Computed values

| Formula | Symmetry | Case | Method | Remark | Formation enthalpy [eV] |
|---|---|---|---|---|---|
| Zn2SSe | P3m1 | neutral Zn vacancy (next to 1 S and 3 Se), 36-atom cell, from the pure elements | GGA-PBEsol | - | 3.24 |
| tetragonal CrNbP2W2 | P4mm | neutral W-on-Nb antisite, 24-atom cell, from the pure elements | r²SCAN | - | 0.84 |
| orthorhombic Al2Ba3Si2 | Immm | neutral Si vacancy, 35-atom cell, from the pure elements | PET-MAD-S 1.6 (machine-learned potential) | - | 2.19 |
| cubic GaMo4Se8 | - | neutral Se vacancy (3-fold site), 26-atom cell, from the pure elements | PET-OMat-S (machine-learned potential) | - | 3.25 |
| cubic CGe7 | P-43m | neutral native C interstitial, 32-atom cell, C-rich | PET-OMAD-S (machine-learned potential) | - | 2.05 |
| monoclinic AlN3Sc2 | P2/m | neutral Sc vacancy (site 3 of 3), 24-atom cell, from the pure elements | GGA-PBEsol | doubtful: it includes the strain energy of another functional's geometry | 9.92 |
| trigonal N2TiZr | P3m1 | neutral Zr vacancy, 36-atom cell, from the pure elements | GGA-PBEsol | doubtful: it includes the strain energy of another functional's geometry | 4.39 |
| trigonal Ge2SbScTe5 | P3m1 | neutral Sc-on-Ge antisite (site 2 of 2), 36-atom cell, from the pure elements | MACE-MPA-0 (machine-learned potential) | doubtful: it includes the strain energy of another functional's geometry | -1.96 |
| hexagonal AsBCa3O3 | P6_3/mmc | neutral Ca vacancy (6-fold site), 48-atom cell, from the pure elements | GGA-PBE | - | 5.18 |
| Se2Ta | - | neutral Ta vacancy in a sheet, 36-atom cell, Ta-rich | GGA-PBEsol | doubtful: it includes the strain energy of another functional's geometry | 4.82 |
| rhombohedral GeMg2O6Si | R3 | neutral Ge-on-Mg antisite (site 1 of 2), 40-atom cell, from the pure elements | SevenNet-l3i5 (machine-learned potential) | - | 5.28 |
| trigonal AsCd2MgP | P3m1 | neutral Cd vacancy (next to 3 As, 3 Cd and 1 P), 30-atom cell, from the pure elements | WC | doubtful: it includes the strain energy of another functional's geometry | 1.12 |
| monoclinic GeSi9 | Cm | neutral Ge-on-Si antisite (site 7 of 9), 30-atom cell, Si-rich | SevenNet-l3i5 (machine-learned potential) | - | -0.04 |
| rhombohedral AuIrSn2Zr2 | R3m | neutral Sn vacancy (10-fold site), 24-atom cell, from the pure elements | SevenNet-0 (machine-learned potential) | - | 2.79 |
| monoclinic C3Ge2Si7 | Cm | neutral Si vacancy (site 7 of 7), 36-atom cell, from the pure elements | r²SCAN | - | 3.30 |
| orthorhombic Ge2SiSn | Pmm2 | neutral Li interstitial defect, 32-atom cell, from the pure elements | GGA-PBEsol | doubtful | -0.18 |
| monoclinic Mo4S6SeTe | Cm | neutral Se-on-S antisite (site 4 of 6), 24-atom cell, from the pure elements | r2SCAN+D3(BJ) | - | 0.39 |
| trigonal MgO3Zn2 | P3m1 | neutral Mg-on-Zn antisite (site 3 of 4), 36-atom cell, from the pure elements | DFT-LDA | doubtful: it includes the strain energy of another functional's geometry | -2.46 |
| monoclinic Ge5N8Sn | Pm | neutral N vacancy (site 5 of 8), 28-atom cell, from the pure elements | GGA-PBE | - | 0.86 |
| BiSSbTe2 | - | neutral Sb-on-Te antisite (next to 2 Bi and 1 Sb) in a sheet, 20-atom cell, from the pure elements | optB86b-vdW | doubtful: it includes the strain energy of another functional's geometry | 1.34 |
| cubic Hf4Ni4PbSi3 | P-43m | neutral Ni-on-Hf antisite (site 2 of 2), 24-atom cell, from the pure elements | DFT-LDA | doubtful: it includes the strain energy of another functional's geometry | 4.24 |
| tetragonal Mo2NbO10V | P4mm | neutral O vacancy (next to 1 V), 28-atom cell, from the pure elements | GGA-PBE | - | 2.99 |
| rutile-type IrO2 | - | neutral Ir vacancy, 24-atom cell, Ir-rich | GGA-PBE | doubtful: it includes the strain energy of another functional's geometry | 2.71 |
| CrSi2 | P6422 | neutral Si-on-Cr antisite, 27-atom cell, Cr-rich | GGA-PBE | - | 5.24 |
| hexagonal AlBBiPd6 | P-6 | neutral native B interstitial, 27-atom cell, from the pure elements | rev-vdW-DF2 | doubtful: it includes the strain energy of another functional's geometry | 0.50 |
| BiSbSe3 | - | neutral Sb vacancy in a sheet, 35-atom cell, from the pure elements | revTPSS | doubtful: it includes the strain energy of another functional's geometry | 2.33 |
| cubic TeZn | F-43m | neutral Te vacancy, 32-atom cell, Te-rich | GGA-PBEsol | - | 3.16 |
| trigonal Al2Ga3InN6 | P3m1 | neutral Al vacancy (site 1 of 2), 36-atom cell, from the pure elements | PET-OMat-S (machine-learned potential) | - | 8.54 |
| CdO | Fm-3m | neutral Cd interstitial, 32-atom cell, O-rich | GGA-PBEsol | - | 6.16 |
| In4GaP3As2 | Cm | neutral Ga-on-P antisite (site 2 of 3), 30-atom cell, from the pure elements | GGA-PBEsol | - | 2.08 |
| trigonal GaIn3Se4 | P3m1 | neutral Ga vacancy, 32-atom cell, from the pure elements | MACE-MPA-0+D3(BJ) (machine-learned potential) | - | 1.93 |
| W4Ge3Si5 | Pm | neutral W vacancy (site 4 of 4), 24-atom cell, from the pure elements | SevenNet-0 (machine-learned potential) | - | 1.23 |